YRe4Si2 [P42/mnm]
functional: GGA-PBEsol
D(E) averaged from about 0.4 eV below to about 0.4 eV above E_F: 0.485 states/eV per atom

Ga4 In2 Se1 Te5, isolated sheet
functional: LDA
remark: doubtful
E_vac − E_VBM: 5.3 eV

Ag2 Au7 In2(110) surface [C2/m, No. 12], 12.4 Å thick
functional: HSE
remark: doubtful: the cells may differ in a second way, such as a distortion that only some of them made, so their differences needn't come from the stated change
D(E) averaged from about 0.2 eV below to about 0.2 eV above E_F: 0.327 states/eV per atom

CsI2 [C2/m]
functional: r²SCAN
volume: 58 Å^3/atom

Ag1 Au1 Pd2 Sn4(10-10) surface [P-3m1, No. 164], 10.8 Å thick
functional: r²SCAN
E_vac − E_F: 4.3 eV

Ge1 Hf4 N2 P1(11-20) surface [P-6m2, No. 187], 8.2 Å thick
functional: r²SCAN
surface energy: 1.9 J/m²

Ba2 Cl1 N1 [R-3m, No. 166], oxygen incorporated on the chlorine sublattice, 14.3% O-doped
functional: GGA-PBEsol
net magnetic moment of the simulation cell (spin only): 1 Bohr magnetons
highest spin moment of any atom: 0.158 Bohr magnetons

calcium metatantalate [C2/m, No. 12]
functional: MACE-MPA-0+D3(BJ) (machine-learned potential)
lowest optical-branch frequency at the BZ center (negative for an imaginary mode): 106.6 cm^-1

Co1 Ge2 Ti2(100) surface [P4/mbm, No. 127], 12.1 Å thick
functional: GGA-PBEsol
E_vac − E_F: 4.0 eV

chalcopyrite cadmium silicon arsenide [I-42d, No. 122]
functional: r²SCAN+D4
remark: doubtful: it includes the strain energy of another functional's geometry
formation energy from the elements: -0.2 eV/atom
observed: formation enthalpy -74.5 kJ/mol

LiBeAs [P63mc], (11-20) surface, 5.8 Å film
functional: r²SCAN+D4
E_vac − E_VBM: 4.6 eV

Ba1 Ir1 [R-3m, No. 166], neutral vacant barium site, 28 atoms/cell
functional: r²SCAN+rVV10
spin polarisation in the vicinity of the Fermi level: -12.52 %
highest spin moment of any atom: 0.634 Bohr magnetons

Pt7 Sn1 [Fm-3m, No. 225], neutral vacant platinum site (next to 12 Pt), 32 atoms/cell
functional: GGA-PBEsol
D(E) averaged from about 0.4 eV below to about 0.4 eV above E_F: 1.019 states/eV per atom

O6 Pb1 Ru2 [P-31m, No. 162]
functional: MACE-MPA-0 (machine-learned potential)
formation energy from the elements: -1.1 eV/atom

Ti2Nb2CN3 [P4mm], neutral C-on-N antisite (site 3 of 3), 32-atom cell
functional: GGA-PBEsol
D(E) averaged from about 0.4 eV below to about 0.4 eV above E_F: 0.411 states/eV per atom

Cs1 Cu3 K2 Sb2 [R-3m, No. 166], neutral potassium-on-cesium antisite defect, 32-atom simulation cell, with respect to the elemental phases
functional: HSE
remark: doubtful: it includes the strain energy of another functional's geometry
energy of formation: 0.2 eV